Calculations on NaSrYWO6 in F-43m with HSE06 yield a calculated band gap of 3.96 eV.
With r²SCAN+rVV10, we obtain for stibnite-type BiSbSe₃ an atomic volume of 28.3 Å³ per atom.
Calculations on CrP₃O₉ in Cc, #9 with r²SCAN+U+rVV10 yield a formation enthalpy of -2.40 eV/atom.
With DD-RSH-CAM with spin-orbit coupling, we obtain for TaSr₂Na₃O₆ in C2/m, #12 a calculated band gap of 7.12 eV.
With r²SCAN+rVV10, we obtain for NbTa₂In₂S₆ in P-62m, #189 a weighted surface energy γ̄ (Wulff shape) of 0.45 J m-2, a surface area fraction of the dominant form on the equilibrium crystal shape of 63 %, a particle flatness (Wulff model) of 4.765, an elongation of the Wulff polyhedron of 1 and a formation energy ΔE_f for a 5 nm crystallite of -0.976 eV/atom.
With r2SCAN, we obtain for TiZnCu₂Se₄ in Pmn2₁, #31 a shear modulus of 19 GPa and a tensile modulus of 53 GPa.
Calculations on Ga₂W₃ in P4/mbm, #127 with r2SCAN yield a magnetic moment per atom of 0.00 μ_B/atom.
With a search for surface states (r²SCAN), we obtain for PtSiSb in Pbca, #61 (remark: a narrow gap among heavy atoms, without spin-orbit coupling) a surface band gap (semilocal DFT) of 0.00 eV.
With r²SCAN+rVV10, we obtain for Ga₄Bi₂S₉(001) surface in P2₁/m, #11 a surface energy of 0.41 J m-2.
With r2SCAN, we obtain for the (001) surface of RuAl2 in I4/mmm a WF of 2.90 eV.
Calculations on Mn₂CeGe₄O₁₂ in P4/nbm, #125 with r²SCAN+U yield a magnetic moment per atom of 0.00 μ_B/atom.
Calculations on the (130) surface of PbBi3S6 in Cmc21 with r²SCAN+rVV10 (remark: perhaps lowered by a distortion) yield a surface energy of 0.30 J m-2.
With r²SCAN, against HSE06's band edges, we obtain for Ge substituting for As (Ge_As) in SnBe₂SiAs₄ in I-4, #82 an ionization energy of the deepest defect level, measured from the nearer band edge of 0.26 eV and an acceptor CTL w.r.t. VBM of 0.26 eV.
With r2SCAN, we obtain for InLiGeO₄(010) surface in Pnma, #62 a surface energy of 1.02 J m-2.
With r²SCAN+rVV10, we obtain for Bi₁₀Ra₁₁ in Immm, #71 a bulk elastic modulus of 27 GPa.
Calculations on In₅MnLu₆O₁₈ in Cm, #8 with r²SCANh (remark: the magnetic order is undecided) yield a magnetic moment per atom of 0.13 μ_B/atom.
With r2SCAN, we obtain for interstitial C in PdAs2O6 in P-31m (remark: with the framework broken) a binding energy of a single interstitial C atom of -3.94 eV.
Calculations on a S interstitial (Sᵢ) in Y₂Si₂O₇ in P2₁/m, #11 with the study of a defect (r²SCAN, against HSE06's band edges) yield a defect formation energy (DFE) with E_F at the center of the band gap, under defect-favoring growth conditions of 3.33 eV and an energy to form the interstitial from its elemental reservoir at a mid-gap Fermi level of 3.33 eV.
With r²SCAN+U ΔSCF, scaled to measurement, we obtain for Gd₄CaO₇ in P-1, #2 an estimated E_abs (Ce³⁺, lowest 4f→5d) of 2.69 eV.
With r2SCAN, we obtain for Ga₇ScN₈(023) surface in Cm, #8 a surface energy of 1.79 J m-2.
With r2SCAN, we obtain for SnNi₇ in P-6m2, #187 a formation enthalpy of 0.02 eV/atom.
Calculations on the (110) surface of FeCo5Al4 in P4/mmm with BEEF-vdW, on RPBE's structures yield an energy of adsorption E_ad of hydrogen at the BEEF-vdW level of -0.53 eV, a CH₃ adsorption energy (BEEF-vdW) of 0.50 eV and a BEEF-vdW adsorption energy of H relative to that of CH₃ of -1.02 eV.
With r2SCAN, we obtain for Ga₃Co₂Fe₃ in R3m, #160 a largest site-resolved magnetic moment of 2.93 Bohr magnetons, a μ_0M_s of 1.19 T, an abs((N_↑ − N_↓)/(N_↑ + N_↓)) at E_F of 41 % and an energetic preference for ferromagnetism over the lowest-lying alternative ordering of 12 meV per magnetic atom.
Calculations on SnGeS₂ in Pmc2₁, #26 with optB86b-vdW yield an atomic volume of 22.5 Å³ per atom.
With r²SCAN+rVV10, we obtain for PrNaF₄(-111) surface in P1, #1 (remark: 4f levels left out) a semi-local DFT electron affinity (EA) of 0.90 eV and a depth of the valence band maximum below the vacuum level in semilocal DFT of 9.01 eV.
Calculations on Zn₃Fe₅(010) surface in Cmmm, #65 with r2SCAN yield a surface energy of 1.92 J m-2.
With r2SCAN, we obtain for ScTa3C4 in Cmmm a theoretical density of 11.67 g/cc, a formation energy ΔE_cp relative to the most competing phases of -1 meV per atom, an energy of cohesion of 8.07 eV/atom and a DOS at the Fermi level of 0.27 per eV per atom.
Calculations on In₂CoLa₆ in C2/m, #12 with r2SCAN yield a formation enthalpy of -0.36 eV/atom.
Calculations on KBa3Pt8 in R3m with r2SCAN yield a theoretical density of 13.37 g/cc, a formation energy ΔE_cp relative to the most competing phases of -10 meV per atom, an energy of cohesion of 5.13 eV/atom and a DOS at the Fermi level of 0.26 per eV per atom.
Calculations on Y2Zr2N3 in R-3m with r2SCAN yield a formation enthalpy of -1.62 eV/atom.
Calculations on Zr₂Se in P6₃/mmc, #194 with r2SCAN yield a shear modulus of 56 GPa and a tensile modulus of 144 GPa.
Calculations on NbTi₃RbO₉ in Pmn2₁, #31 with HSE06 yield a calculated band gap of 4.09 eV.